DFT results

Compound & Symmetry & Case & Method & Lattice thermal conductivity along the most conductive direction at 300 K from the Boltzmann transport equation with PBEsol [W/m·K] & Orientation-averaged κ_ph at 300 K with all elements monoisotopic, from PBEsol Boltzmann transport [W/m·K] & τ_4ph⁻¹/τ_tot⁻¹ of heat-carrying modes (300 K, BTE, PBEsol) [%] & Phonon mean free path at 50% cumulative lattice thermal conductivity at 300 K (BTE, PBEsol) [nm] & PBEsol lattice thermal conductivity κ_a at T = 300 K from the Peierls–Boltzmann equation [W/m·K] & κ_L along b at 300 K (BTE, PBEsol) [W/m·K] & lab value \\
\hline
TmCuZnS3 & R3m & temperature: 300 & DFT-PBEsol & 9.54 & 8.71 & 12.3 & 100.3 & 9.54 & 9.54 & - \\
Ru3IrSb9Te3 & R3 & temperature: 300, grain: 50 & DFT-PBEsol & 12.56 & 12.53 & 3.0 & 215.8 & 12.15 & 12.15 & - \\
Rh₅Ga₃O₁₂ & R3, #146 & temperature: 300 & DFT-PBEsol & 24.49 & 24.59 & 3.5 & 130.6 & 24.49 & 24.49 & - \\
calcite-type gallium orthoborate & - & temperature: 300, grain: 20 & DFT-PBEsol & 16.48 & 16.31 & 3.3 & 35.9 & 15.83 & 15.83 & - \\
VZnCuO₄ & R3, #146 & temperature: 300 & DFT-PBEsol & 1.02 & 0.79 & 20.0 & 9.7 & 0.68 & 0.68 & - \\
beta-lead(II) tellurite & - & temperature: 300 & DFT-PBEsol & 0.87 & 0.83 & 14.6 & 11.9 & 0.81 & 0.81 & - \\
α-aluminium trifluoride & R3̄c, #167 & temperature: 300 & DFT-PBEsol & 19.73 & 16.74 & 8.2 & 9.5 & 15.24 & 15.24 & AlF3 (phase not stated): thermal conductivity = 0.31 W/(m K) (cross-plane, 0.194-0.544 um film on sapphire) \\
CdSbAs & Pna2₁, #33 & temperature: 300 & DFT-PBEsol & 2.93 & 2.77 & 13.8 & 124.3 & 2.75 & 2.60 & - \\
WMgCaBaN₄ & P2₁/c, #14 & temperature: 300 & DFT-PBEsol & 4.03 & 3.11 & 9.7 & 23.4 & 2.00 & 4.03 & - \\
rock-salt magnesium monosulfide & - & temperature: 300, grain: 20 & DFT-PBEsol & 17.61 & 18.47 & 20.2 & 18.6 & 17.61 & 17.61 & - \\
zinc-blende Ge₀.₅Si₀.₅ & F4̄3m, #216 & temperature: 300 & DFT-PBEsol & 114.60 & 156.30 & 16.3 & 897.6 & 114.60 & 114.60 & - \\
spinel Rh₂MgO₄ & - & temperature: 300 & DFT-PBEsol & 45.56 & 45.79 & 3.1 & 150.2 & 45.56 & 45.56 & - \\
sulvanite-type copper tantalum telluride & - & temperature: 300 & DFT-PBEsol & 4.82 & 4.88 & 9.1 & 82.9 & 4.82 & 4.82 & - \\
3C-aluminium nitride & - & temperature: 300, grain: 20 & DFT-PBEsol & 288.79 & 289.10 & 2.4 & 165.2 & 288.79 & 288.79 & AlN (P63mc): thermal conductivity = 260 W/(m K) (substrate ceramic) \\
Mg2TiO3 & P63/mmc & temperature: 300 & DFT-PBEsol & 45.03 & 45.82 & 7.4 & 28.4 & 45.03 & 45.03 & - \\
Be₂GeO₄ & Pnma, #62 & temperature: 300 & DFT-PBEsol & 49.44 & 43.21 & 2.1 & 128.7 & 49.44 & 37.85 & - \\